Simulation summary

crystal; symmetry; method; remark; ΔE_mix vs. I4/mmm TaPd₃ and I4/mmm WPd₃ [meV/atom]
Pd6 Ta1 W1; Cmmm, #65; LDA; doubtful: it includes the strain energy of another functional's geometry; -5.672